Calculated properties

Task: estimate the RPBE on r2SCAN geometries result for vacancy-assisted Ni migration in diniobium nitride in P-31m (substitutional on the Nb site, paired with a Nb vacancy, chemical potentials limited by the elemental phases or spontaneous vacancy formation, competing compounds neglected) (remark: the same calculation in r2SCAN missed its lab check; diffusion in real samples may be far faster).
Answer: Nb-rich activation energy for diffusion via equilibrium vacancies 5.11 eV and N-rich activation energy for diffusion via equilibrium vacancies 3.89 eV

Task: estimate the RPBE result for hafnium lead carbide in P63/mmc (remark: not checked against measurements).
Answer: a-axis Drude plasma energy squared 34.9 eV² and ħ²ω_p² (Drude, E ∥ c) 7.11 eV²

Q: What does r²SCAN give for an ordered alloy formed by replacing 1 out of every 16 Si atoms with Se in silicon in Fd-3m (neutral Si15Se supercell, space group F-43m, uniaxial tension along [111], all other stress components relaxed) (remark: the structure may change to another form before the highest stress)?
A: The true tensile stress at 4.4% strain is 5.01 GPa, the true tensile stress at 4.7% strain is 5.44 GPa, the true tensile stress at 5% strain is 5.91 GPa, the true tensile stress at 7.5% strain is 9.24 GPa, the true tensile stress at 10% strain is 12.1 GPa and the true tensile stress at 12.5% strain is 14.4 GPa.

Q: What does TASK give for O vacancy with added N near the amorphous SiO2/amorphous InGaZnO4 interface (model 2) (at a depth of 6.6 Å in amorphous InGaZnO4 from interface 1) (remark: one site in one model; the glass itself may hold the carrier; includes a wider rearrangement of the stack; an unsure charge correction; the same calculation in HSE06 missed its lab check)?
A: The (+4/-1) charge transition level above the VBM of amorphous InGaZnO4 is 0.70 eV.

Task: estimate the rev-vdW-DF2 result for C4* (star) → CCC* + C* on Al3Ti(110) (Al-terminated) (star-C4: three bare carbon atoms around a fourth).
Answer: d_TS(C–C) of the breaking bond 2.05 angstrom, ν_imag of the transition state (magnitude, slab frozen) 514 cm-1, transition-state net Bader charge of the adsorbate -5.00 e and E_ZPE(TS) − E_ZPE(IS) -0.07 eV

Task: estimate the LAK + Boltzmann transport result for bcc Mo(110) with an ordered adlayer of one H atom per primitive surface cell (primitive surface mesh) (remark: the same calculation in r2SCAN missed its lab check; the layer's order was imposed; the layer has no moiré or disorder to scatter from).
Answer: complement of the specularity parameter, 1 - p (0 for specular scattering) 0.090, one surface's contribution to (ρ − ρ_0)d in a thick film, averaged over all current directions 0.98 μΩ cm nm, (ρ − ρ_bulk)·d per surface of a thick film, current parallel to [001] 1.03 μΩ cm nm and (ρ − ρ_bulk)·d per surface of a thick film, current parallel to [1-10] 0.94 μΩ cm nm

Task: estimate the r2SCAN+rVV10 result for a surface O atom (bonded to H and Si, and to B of the adsorbate; donating an H bond to O; 0.2 Å below the adsorbate-free surface's top heavy atom) beside intact adsorbed BCl3 on SiO2 (amorphous, 4.1 surface OH per nm²) (adsorbate coverage of 0.69 per nm²) (remark: one small patch, and a learned potential made the glass; the surface is metastable, as it has a lower form).
Answer: interatomic distance between bonded O and H atoms 1.08 angstrom, interatomic distance between bonded O and Si atoms 1.66 angstrom, length of the O-B bond to the adsorbed species 1.53 angstrom and H-bond distance between its own H and the accepting O atom 1.35 angstrom

Task: estimate the r2SCAN+rVV10 result for the perovskite phase of BaSnO3 (stress-free, space group Pm-3m) (remark: not checked against measurements).
Answer: shortest pseudocubic lattice constant 4.121 Å, middle pseudocubic lattice constant 4.121 Å, longest pseudocubic lattice constant 4.121 Å, V_f.u. 69.98 Å³ and maximum displacement from an ideal lattice site 0.00 angstrom

Q: What does HSE06 (partly with r2SCAN force constants) + T-matrix and Boltzmann transport give for the point defect Be_{In} in bixbyite indium oxide (1×10²⁰ cm⁻³ of Be_In defects with charge -1, C2 host site, relaxed off-site configuration, phonon scattering by free carriers ignored) (remark: the same calculation in r2SCAN missed its lab check on dopants that give free carriers; the defect's scattering is probably a little low)?
A: The κ_L (300 K, defect IFC perturbation only) is 10.4 W/m·K.

Task: estimate the DLPNO-CCSD(T)/CBS//B3LYP-D4 plus ωB97M-V/SMD solvation result for aqueous hydrolysis of the silicon–nitrogen bond by H2O in silicon nitride modeled as the Si(NH2)2F-NHSiH3 cluster (associative reaction in pure water with 3 more waters included explicitly) (remark: this method missed its lab check; ωB97M-V's Si-N barriers are far below those from measured etch rates).
Answer: free energy of activation ΔG_act (25 °C, max. rise from reactants or any prior minimum) 74.7 kJ mol⁻¹ and log10 of the Eyring rate constant per bond (s⁻¹) in pure water at 25 °C -0.3

Task: estimate the PBEsol + Boltzmann transport with a constant mean free path result for Pd15P2 in R-3 (r2SCAN structure) (remark: not checked against measurements).
Answer: Δρ_⊥/ρ_0 (orbital, averaged over three axes, Bλ = 100 T·nm) 4.1 %, Δρ_⊥/ρ_0 (orbital, averaged over three axes, Bλ = 1000 T·nm) 83 %, orbital contribution to the longitudinal magnetoresistance at Bλ = 100 T nm, averaged over x, y and z 2.3 % and orbital contribution to the longitudinal magnetoresistance at Bλ = 1000 T nm, averaged over x, y and z 36 %

Task: estimate the PW6B95-D3(BJ)//ωB97X-D3(BJ) result for the gas-phase reaction HfCl4 + HOSiH2OSiH2OH → Hf(OSiH2OSiH2OH)Cl3 + HCl (second reactant: a molecular model of a pair of neighbouring silanols; surface modeled: silica) (remark: not checked against measurements; the new group bends back onto the metal, which a surface may not allow).
Answer: molar reaction enthalpy Δ_rH at T = 298 K -53.8 kJ mol⁻¹

Q: What does r2SCAN+rVV10 give for an originally bare a-InGaZnO4 slab with 1.7 S atoms/nm² substituted on O sites (lateral cell area of 1.16 nm²) (remark: one patch of a glass that a learned potential made)?
A: The average Bader charge, before surface modification, on surface Ga atoms that receive 1 added S is 1.90 e, the ⟨q_Bader⟩ after modification, surface Ga coordinated by 1 added S is 1.73 e, the d_bb(Ga–O), mean over intact back bonds, before modification, surface Ga bonded to 1 added S is 1.882 angstrom and the mean interatomic distance along intact Ga–O back bonds in the modified surface, for surface Ga binding 1 added S is 1.877 angstrom.

Q: What does r2SCAN+rVV10 give for a free-standing (100) slab of nonpolar orthorhombic (Pbcn) ZrO2 with 6 cation layers (indexed with a = 5.0 Å, b = 5.6 Å, c = 5.2 Å, coverage of 2 H2O per 29 Å² on each surface) (remark: not checked against measurements; the Pbcn crystal isn't quite a minimum)?
A: The effective coordination number (ECoN) of cation layer 1, counted from the surface (average of the two surfaces) is 6.1, the effective coordination number (ECoN) of cation layer 2, counted from the surface (average of the two surfaces) is 5.7 and the effective coordination number (ECoN) of cation layer 3, counted from the surface (average of the two surfaces) is 5.7.

Q: What does r2SCAN on r2SCAN+rVV10 geometries give for one CO2 molecule in P-doped amorphous SiO2 (PSG) with eight Si atoms for every P atom (simulation cell Si32P4O74) (at the bottleneck of one simulation cell, centered 2.02 Å from the nearest atom of the unperturbed glass, shortest guest–host contact C···O 2.46 Å) (remark: not checked against measurements; the glass is a bond-switching model; bonds of the glass change; what the saddle joins is unconfirmed; the barrier is only a lower bound for its path)?
A: The overall permeation barrier along the optimal minimum-energy path (MEP) through the glass, referenced to the isolated gas species is 1.30 eV and the diffusion activation energy E_D (maximum along the most favourable pathway through the glass, measured from the most stable site) is 1.51 eV.

Task: estimate the r2SCAN+rVV10 result for ZrO2:Fe (Pca2₁, 12.5% cation-site substitution, 3.12% of O sites vacant for charge balance) (fully relaxed (zero stress), one Zr28Fe4O62 SQS realization, single ferroelectric domain, Voigt axes 1 ∥ long lattice vector and 3 ∥ P counted from fluorite) (remark: not checked against measurements).
Answer: e33 -1.48 C/m2, e31 -1.44 C/m2, e32 -1.98 C/m2, e15 -0.13 C/m2 and e24 0.71 C/m2